{"formula": "V_O with NH added near the interface of m-HfO2(001) on a-SiO2", "case": "0.7 Å from interface 1 in m-HfO2", "xc": "HSE", "remark": "one site in one model; a metastable level; the passivant doesn't stay bonded at the defect; this method missed its lab check", "E(-1/-2) − E_v, m-HfO2 [eV]": 4.56}